DFT results

AgS₂Y(100) slab in C2, 13.3 Å film by PBEsol => IP 5.99 eV
AsIn₃NSb(010) slab in Cm, 6.1 Å film by r2SCAN+SOC => IP 5.04 eV
Bi₂ClS₄Sc(010) slab in C2/m, 3.9 Å film by vdW-DF-cx => IP 6.37 eV
Al₂Ga₃InP₆(100) slab in C2, 5.9 Å film by PBEsol+D3(BJ) => IP 5.55 eV
AlAsInP(010) slab in Cm, 4.1 Å film by WC => IP 5.48 eV
FSe₂SrY(100) slab in P4/nmm, 6.1 Å film by PBEsol => IP 4.88 eV
BiO₆Pb₂Ru(001) slab in P2₁/c, 4.2 Å film by HSE06 (remark: not the ground state) => IP 4.72 eV
Ag₂Se₃Si(100) slab in Cmc2₁, 12.0 Å film by HISS => IP 6.34 eV
GaAl4PAs4 in Imm2, (100) surface, 6.0 Å film by LDA => IP 5.46 eV
BiGaPd₂Ti₂(110) slab in I4̄2d, 4.3 Å film by optB88-vdW => IP 4.21 eV
AlAs₅BGa₃(100) slab in Imm2, 7.7 Å film by HSE06 => IP 5.22 eV
gallium selenide, two-dimensional crystal by r2SCAN => IP 6.04 eV
FrLuS₂(112̄0) slab in P6₃/mmc, 4.0 Å film by PBEsol => IP 5.03 eV
Hg₄S₅Zn(100) slab in I4̄m2, 6.1 Å film by r2SCAN => IP 5.69 eV
antifluorite Mg2Ge in Fm-3m, (110) surface, 9.0 Å film by HSE06 => IP 4.02 eV
AsCuSr(112̄0) slab in P6̄m2, 10.4 Å film by PBEsol => IP 2.96 eV
scheelite-type ScVO4 in I41/a, (001) surface, 13.2 Å film by r2SCAN+D3(BJ) => IP 8.11 eV
ZnMoO4 in C2/c, sheet, 2 layers by vdW-DF2 => IP 8.14 eV
AgGaTe₃Zn(010) slab in Cm, 10.8 Å film by PBEsol => IP 5.06 eV
Cu₂O₂Se₂Sr₂Zn(100) slab in I4/mmm, 4.0 Å film by r2SCAN+D3(BJ)-ATM => IP 3.06 eV
CsKS(100) slab in P4/nmm, 12.6 Å film by r2SCAN => IP 3.10 eV
CrF₈Mn₂Sr(100) slab in Cmmm, 10.5 Å film by MS0 (remark: not the ground state) => IP 3.76 eV
GaN₂Sc(010) slab in C2/m, 6.2 Å film by HSE12s (remark: doubtful: the cells may differ in a second way, such as a distortion that only some of them made, so their differences needn't come from the stated change) => IP 4.68 eV
AlAs₃Ga₃P(112̄0) slab in P3m1, 7.9 Å film by HSE06 => IP 5.81 eV